DFT results

crystal; system; method; remark; result
m-HfO2 (011) slab in vacuum (P21/c, 16 cation layers); bare surfaces; r2SCAN+rVV10; not checked against measurements; "mean cation Bader charge in cation layer 1 (counted from the surface, mean of both faces) 2.58 e; mean cation Bader charge in cation layer 2 (counted from the surface, mean of both faces) 2.64 e; mean cation Bader charge in cation layer 3 (counted from the surface, mean of both faces) 2.65 e; mean cation Bader charge in cation layer 4 (counted from the surface, mean of both faces) 2.65 e; mean cation Bader charge in cation layer 5 (counted from the surface, mean of both faces) 2.65 e; mean cation Bader charge in cation layer 6 (counted from the surface, mean of both faces) 2.65 e"
a free-standing (100) film of 7 cation layers cut from monoclinic (P21/c) Hf0.5Zr0.5O2; Hf and Zr in alternate planes, bare; r2SCAN+rVV10; not checked against measurements; "mean cation Bader charge in cation layer 1 (counted from the face with the higher vacuum level) 2.57 e; mean cation Bader charge in cation layer 2 (counted from the face with the higher vacuum level) 2.65 e; mean cation Bader charge in cation layer 3 (counted from the face with the higher vacuum level) 2.66 e; mean cation Bader charge in cation layer 4 (counted from the face with the higher vacuum level) 2.66 e; mean cation Bader charge in cation layer 5 (counted from the face with the higher vacuum level) 2.66 e; mean cation Bader charge in cation layer 6 (counted from the face with the higher vacuum level) 2.64 e"
a free-standing (010) film of 6 cation layers cut from monoclinic (P21/c) ZrO2; at -1.5% biaxial strain, bare; r2SCAN+rVV10; not checked against measurements; "mean cation Bader charge in cation layer 1 (counted from the surface, mean of both faces) 2.62 e; mean cation Bader charge in cation layer 2 (counted from the surface, mean of both faces) 2.66 e; mean cation Bader charge in cation layer 3 (counted from the surface, mean of both faces) 2.66 e"